Calculated properties

- amorphous InGaZnO4 (cooled at 270 K/ps), O atom (bonded to 2 In and 1 Ga; 2.65 Å from the defect) at interstitial H (charge -1; as H on metal; nearest metals Zn at 1.6 Å, Zn at 2.0 Å, In at 2.7 Å, Ga at 2.8 Å and Zn at 3.1 Å): r2SCAN (remark: not checked against measurements; a learned potential made the glass; usually not the lowest form at this charge; includes a lasting rearrangement of the glass; without the cell's charged background, about 0.2 eV higher per unit of positive charge; with the core hole its sign may differ) initial-state O 1s binding-energy shift (relative to its element's mean in the defect-free film) -0.21 eV, initial-state O 1s binding-energy shift (relative to the same atom without the defect) -0.01 eV